Crystal; Functional; B-C bond length in the transition state (breaking bond) [angstrom]; ν_imag of the transition state (magnitude, slab frozen) [cm^-1]; Transition-state net Bader charge of the adsorbate [e]; Zero-point vibrational energy correction to the forward reaction barrier [eV]
BC* → B* + C* on Al3Ta(110) (Al-terminated); rev-vdW-DF2; 2.62; 212; -4.15; -0.05